With r2SCAN meta-GGA, we obtain for a substitutional I impurity at the Te site in Pd$_{5}$Ag$_{2}$Te (space group I4mm) (substituted fraction x = 1/4) a D(E) averaged from about 0.4 eV below to about 0.4 eV above E$_{F}$ of 0.445 states/eV per atom.

Calculations on a neutral Pt monovacancy (next to 5 Pt, 4 Sc and 3 Si) in Sc$_{3}$Pt$_{7}$Si$_{4}$ (space group P-1) (simulation box of 28 atoms) with DFT (PBEsol) yield a D(E) averaged from about 0.4 eV below to about 0.4 eV above E$_{F}$ of 0.475 states/eV per atom.

Calculations on a substitutional Mg impurity at the Sn site in AuInSn (space group P4$_{2}$/mmc) (substituted fraction x = 1/8) with r2SCAN meta-GGA yield a D(E) averaged from about 0.4 eV below to about 0.4 eV above E$_{F}$ of 0.340 states/eV per atom.

Calculations on Hf$_{5}$Ge$_{3}$N (space group P6$_{3}$/mcm) with r²SCAN+SOC yield a D(E) averaged from about 0.4 eV below to about 0.4 eV above E$_{F}$ of 0.370 states/eV per atom.

With DFT (PBEsol), we obtain for Ag substituting for Pt in YPt2Cu (space group P4/mmm) (1 in 16) a D(E) averaged from about 0.4 eV below to about 0.4 eV above E$_{F}$ of 0.232 states/eV per atom.

Calculations on a neutral Mg interstitial defect in Ti$_{6}$Rh$_{7}$Al$_{16}$ (space group Fm-3m) (simulation box of 29 atoms) with r2SCAN meta-GGA yield a D(E) averaged from about 0.4 eV below to about 0.4 eV above E$_{F}$ of 0.463 states/eV per atom.

With rev-vdW-DF2, we obtain for a neutral Au-on-Ga antisite (4-fold site) in SrPdAuGa$_{2}$ (space group Cmme) (simulation box of 30 atoms) a D(E) averaged from about 0.4 eV below to about 0.4 eV above E$_{F}$ of 0.494 states/eV per atom.

With BLYP, we obtain for a substitutional Pb impurity at the Zr site in AlB2-type zirconium boride (space group P6/mmm) (substituted fraction x = 1/8) a D(E) averaged from about 0.4 eV below to about 0.4 eV above E$_{F}$ of 0.152 states/eV per atom.

Calculations on Ni$_{6}$TiSiGe$_{3}$ (space group P-6m2) with HSE06 hybrid DFT yield a D(E) averaged from about 0.4 eV below to about 0.4 eV above E$_{F}$ of 0.385 states/eV per atom and an excess enthalpy over a mechanical mixture of P-6m2 Ni$_{6}$TiGe$_{4}$ and P-6m2 Ni$_{6}$TiSi$_{4}$ of -13.37 meV/atom.

With r²SCAN+rVV10, we obtain for a substitutional I impurity at the Te site in SnMoSe$_{3}$Te (space group P3m1) (substituted fraction x = 1/4) a D(E) averaged from about 0.4 eV below to about 0.4 eV above E$_{F}$ of 0.334 states/eV per atom.

With DFT-LDA, we obtain for VMnGa (space group I4mm) a D(E) averaged from about 0.4 eV below to about 0.4 eV above E$_{F}$ of 0.849 states/eV per atom.

Calculations on a neutral Pt-on-Ga antisite (site 1 of 3) in Y$_{2}$RuPt$_{3}$Ga$_{4}$ (space group P-4m2) (simulation box of 30 atoms) with HSE06 hybrid DFT yield a D(E) averaged from about 0.4 eV below to about 0.4 eV above E$_{F}$ of 0.370 states/eV per atom.

With GFN1-xTB (tight binding), we obtain for a neutral Si monovacancy (site 3 of 9) in SnGe$_{4}$Si$_{9}$ (space group R3m) (simulation box of 42 atoms) (remark: doubtful: a label or description may not fit the structure that was computed) a D(E) averaged from about 0.4 eV below to about 0.4 eV above E$_{F}$ of 0.219 states/eV per atom.

Calculations on a neutral Sn-on-In antisite (site 2 of 4) in ordered In$_{4.5}$Ga$_{0.5}$Sn (space group P4/mmm) (simulation box of 24 atoms) with r²SCAN+rVV10 yield a D(E) averaged from about 0.4 eV below to about 0.4 eV above E$_{F}$ of 0.467 states/eV per atom.

Calculations on a substitutional Ge impurity at the Sb site (4-fold site) in Ru$_{9}$Zn$_{7}$Sb$_{8}$ (space group Fm-3m) (substituted fraction x = 1/8) with r2SCAN meta-GGA yield a D(E) averaged from about 0.4 eV below to about 0.4 eV above E$_{F}$ of 0.681 states/eV per atom.

With DFT-LDA, we obtain for a neutral Ti monovacancy (14-fold site) in Ti$_{5}$GaSi$_{2}$ (space group I4/mcm) (simulation box of 32 atoms) a D(E) averaged from about 0.4 eV below to about 0.4 eV above E$_{F}$ of 1.078 states/eV per atom.

Calculations on Sc3FeC3 (space group Cmcm) with HSE06 hybrid DFT yield a D(E) averaged from about 0.4 eV below to about 0.4 eV above E$_{F}$ of 0.341 states/eV per atom, a DOS spin polarization near E$_{F}$ of 1.73 % and a maximum local spin moment of 1.887 μ_B.

With DFT-LDA, we obtain for ordered Ni$_{2}$Ge$_{0.5}$Si$_{0.5}$ (space group Pmn2$_{1}$) a D(E) averaged from about 0.4 eV below to about 0.4 eV above E$_{F}$ of 0.438 states/eV per atom.

Calculations on Mg$_{8}$Ag$_{6}$AlGa (space group I4/mmm) with DFT-LDA yield a D(E) averaged from about 0.4 eV below to about 0.4 eV above E$_{F}$ of 0.305 states/eV per atom.

Calculations on a substitutional Pb impurity at the As site in Ti$_{2}$NiAs (space group P-1) (substituted fraction x = 1/8) with HSE03 yield a D(E) averaged from about 0.4 eV below to about 0.4 eV above E$_{F}$ of 0.634 states/eV per atom.

Calculations on Pd$_{5}$Au (space group P4/mmm) with r²SCAN+SOC yield a D(E) averaged from about 0.4 eV below to about 0.4 eV above E$_{F}$ of 1.389 states/eV per atom.

With OFR2, we obtain for Nb4AlGeC2 (space group P-6m2) a D(E) averaged from about 0.4 eV below to about 0.4 eV above E$_{F}$ of 0.426 states/eV per atom.

With mBEEF, we obtain for CuGa$_{2}$Te$_{4}$ (space group P-42m) a D(E) averaged from about 0.4 eV below to about 0.4 eV above E$_{F}$ of 0.460 states/eV per atom.

With HSEsol, we obtain for a substitutional Ge impurity at the Al site in TaAl (space group I4$_{1}$/amd) (substituted fraction x = 1/18) a D(E) averaged from about 0.4 eV below to about 0.4 eV above E$_{F}$ of 0.440 states/eV per atom.